DFT-r2SCAN run on ScVAu4 [P4/mmm] finished: unit cell dimension a = 3.481 Å, unit cell dimension c = 8.653 Å